DFT results

Ti₂In (space group I4/mmm, No. 139)
functional: DFT (PBEsol)
V/N: 18 Å^3/atom

K₂BaTa₃O₉ (space group P3̄m1, No. 164), Baᵢ (q = 0), pure-element reservoirs, 30-atom supercell
functional: SevenNet-0 (machine-learned potential)
defect formation enthalpy ΔH_f: 4.9 eV

monoclinic hafnium oxide, (100) facet, 10.0-Å-thick slab
functional: r²SCAN+SOC
VBM depth below vacuum: 7.5 eV

AgCuZn₂ (space group I4̄m2, No. 119), (100) facet, 9.3-Å-thick slab
functional: r²SCAN+SOC
surface energy per unit area: 1.3 J/m^2

Ba3Mg4Au4 (space group Immm), neutral Ba vacancy (14-fold site), 33-atom cell, from the pure elements
functional: DFT (PBEsol)
defect formation enthalpy ΔH_f: 2.8 eV

Ba₂O (space group P4/nmm, No. 129), (100) facet, 5.1-Å-thick slab
functional: MS-PBEl
remark: doubtful: it includes the strain energy of another functional's geometry
surface energy per unit area: 0.2 J/m^2

Sn₃Ge₂Si (space group Cm, No. 8), (010) facet, 6.4 Å slab, dangling bonds saturated with H
functional: hybrid DFT (HSE06)
remark: doubtful: this k-mesh is coarse for a metal
CBM depth below vacuum: 3.1 eV

BaAg₂ (space group Cmmm, No. 65)
functional: DFT (PBEsol)
a-axis lattice constant: 4.788 Å
cell parameter along the b axis: 8.300 Å
c-axis lattice parameter: 4.278 Å

SrMoF6 (space group Fm-3m), neutral Sr vacancy, 32-atom cell, from the pure elements
functional: r²SCAN+rVV10
defect formation enthalpy ΔH_f: 7.0 eV

Sr₂GeNAs (space group P2₁/m, No. 11), (010) facet, 5.9-Å-thick slab
functional: DFT (PBEsol)
surface energy per unit area: 0.6 J/m^2

FrInO₂ (space group I4̄2d, No. 122), (110) facet, 20.2-Å-thick slab
functional: DFT (PBEsol)
VBM depth below vacuum: 4.5 eV

Pd5Pt3Si (space group Imm2)
functional: PET-MAD-S 1.6 (machine-learned potential)
V/N: 15 Å^3/atom

CoCrP2 (space group P21/m), (010) surface, 9.2 Å film
functional: DFT-LDA
total magnetic moment per atom: 0.1 Bohr magnetons per atom

Sc₆O₄N (space group C2, No. 5)
functional: hybrid DFT (HSE06)
theoretical E_gap: 0.0 eV

Ga2B4As3Sb3 (space group P3m1), neutral As-on-B antisite (site 2 of 4), 36-atom cell, from the pure elements
functional: hybrid DFT (HSE06)
remark: doubtful: it includes the strain energy of another functional's geometry
defect formation enthalpy ΔH_f: 2.2 eV

TiNiAl₂ (space group P4/mmm, No. 123)
functional: DFT (r2SCAN)
a-axis lattice constant: 2.843 Å
c-axis lattice parameter: 6.845 Å

ZrNbAlC (space group P6₃mc, No. 186), Mo_Nb, site fraction 1/8
functional: hybrid DFT (HSE06)
density of states N(E) averaged over approximately E_F ± 0.4 eV: 0.283 states/eV per atom

HfPtSi₂ (space group Pmn2₁, No. 31), (010) facet, 17.1-Å-thick slab
functional: DFT-LDA
remark: doubtful: it includes the strain energy of another functional's geometry
surface energy per unit area: 2.1 J/m^2

PtAuGa₂, (110)-oriented film, ~9 Å thick, indexed on the ordered crystal's axes, outermost Ga replaced by Zn
functional: DFT (r2SCAN)
remark: doubtful
density of states N(E) averaged over approximately E_F ± 0.2 eV: 0.251 states/eV per atom

Sr₃P₂ (strontium phosphide) (space group P3̄m1, No. 164), (101̄0) facet, 8.8-Å-thick slab
functional: mBEEF
VBM depth below vacuum: 3.7 eV

HgPb2Br4 (space group C2/m), neutral Br-on-Hg antisite, 35-atom cell
functional: DFT (r2SCAN)
average nearest-neighbor outward relaxation at the defect site: -0.095 Å
greatest distance moved by any host atom: 0.498 Å

MgHfBi (space group P4/nmm, No. 129), (100) facet, 6.5-Å-thick slab
functional: HISS+SOC
remark: doubtful: it includes the strain energy of another functional's geometry
surface energy per unit area: 1.1 J/m^2

Ti2Rh4Ni2B (space group I4/mmm), (101) surface, 8.8 Å film
functional: r²SCAN+rVV10
surface energy per unit area: 2.7 J/m^2

orthorhombic CuGeO3 (space group Pmma)
functional: rev-vdW-DF2
ΔE_f: -1.3 eV atom⁻¹